Computed values

At the transition-state theory on r²SCAN+rVV10 level, the etch step (*Ge)SiH2Cl + H2O(g) → *GeH + SiH2Cl(OH)(g) (H2O breaking the last Si-Ge back bond) on H-terminated Ge(111) (one H per surface Ge atom) (lateral cell size: 1.25 nm²) (remark: this method missed its lab check on barriers) shows a log10 of the forward rate per vacant site (s⁻¹) from the gas at a reactant partial pressure of 1 Torr and 25 °C of -14.9, a log10 of the forward rate per vacant site (s⁻¹) from the gas at a reactant partial pressure of 1 Torr and 250 °C of -7.9, a log10 of the forward rate per vacant site (s⁻¹) from the gas at a reactant partial pressure of 1 Torr and 600 °C of -4.1, a base-10 logarithm of the first-order rate constant in s⁻¹ for reaction of the adsorbed reactant at 25 °C of -8.5 and a base-10 logarithm of the first-order rate constant in s⁻¹ for reaction of the adsorbed reactant at 250 °C of -0.6.
According to transition-state theory on HSE06-D3(BJ)//r²SCAN+rVV10 with a ωB97M-V cluster correction, the reaction Si-H* + AlCl3 → Si-Cl* + AlHCl2 (ligand's swap with surface hydrogen) on H:Si(100)-2×1 with both atoms of every dimer singly terminated (computational cell spanning 1.18 nm^2) (remark: not checked against measurements; the products lie above the transition state) has a log10 of the gas-surface reaction rate per available site (s⁻¹) at a reactant partial pressure of 1 Torr and 100 °C of -0.5, a log10 of the gas-surface reaction rate per available site (s⁻¹) at a reactant partial pressure of 1 Torr and 200 °C of -0.1, a log10 of the gas-surface reaction rate per available site (s⁻¹) at a reactant partial pressure of 1 Torr and 300 °C of 0.2, a log10 of the gas-surface reaction rate per available site (s⁻¹) at a reactant partial pressure of 1 Torr and 400 °C of 0.4, a log10 of the first-order rate constant in s⁻¹ for barrier crossing from the adsorbed state at 100 °C of 0.3 and a log10 of the first-order rate constant in s⁻¹ for barrier crossing from the adsorbed state at 200 °C of 2.8.
According to transition-state theory on r²SCAN+rVV10, the reaction O-SnI3* + H2O → O-SnI2(OH)* + HI (co-reactant's ligand exchange; following O-H* + SnI4 → O-SnI3* + HI; the grafted Sn is bonded to one O of the surface) on α-cristobalite SiO<sub>2</sub>(101) at a hydroxyl coverage of 4.9 nm⁻² (one OH per silanol Si) (computational cell spanning 1.63 nm^2) (remark: this method missed its lab check on barriers; the products lie above the transition state; the saddle may be that of another motion) has a log10 of the gas-surface reaction rate per available site (s⁻¹) at a reactant partial pressure of 1 Torr and 100 °C of -2.8, a log10 of the gas-surface reaction rate per available site (s⁻¹) at a reactant partial pressure of 1 Torr and 200 °C of -2.2, a log10 of the gas-surface reaction rate per available site (s⁻¹) at a reactant partial pressure of 1 Torr and 300 °C of -1.7, a log10 of the gas-surface reaction rate per available site (s⁻¹) at a reactant partial pressure of 1 Torr and 400 °C of -1.4, a log10 of the first-order rate constant in s⁻¹ for barrier crossing from the adsorbed state at 100 °C of -2.2 and a log10 of the first-order rate constant in s⁻¹ for barrier crossing from the adsorbed state at 200 °C of 0.7.
At the transition-state theory on HSE06-D3(BJ)//r²SCAN+rVV10 with a ωB97M-V cluster correction level, the etch step (*N)2SiF2 + HF(g) → (*N)SiF3 + *NH (HF breaking the Si-N back bond, with a neighbouring group of the surface as the proton's relay; once the site has reacted with 1 HF) on β-Si<sub>3</sub>N<sub>4</sub>(10-10) with 4.5 × 10¹⁴ NH<sub>2</sub>/cm² and 4.5 × 10¹⁴ NH/cm² (lateral cell size: 1.32 nm²) (remark: r2SCAN+rVV10 missed its lab check on barriers) shows a log10 of the forward rate per vacant site (s⁻¹) from the gas at a reactant partial pressure of 1 Torr and 250 °C of -4.7, a log10 of the forward rate per vacant site (s⁻¹) from the gas at a reactant partial pressure of 1 Torr and 600 °C of -1.6, a base-10 logarithm of the first-order rate constant in s⁻¹ for reaction of the adsorbed reactant at 25 °C of -13.9, a base-10 logarithm of the first-order rate constant in s⁻¹ for reaction of the adsorbed reactant at 250 °C of -2.5 and a base-10 logarithm of the first-order rate constant in s⁻¹ for reaction of the adsorbed reactant at 600 °C of 3.5.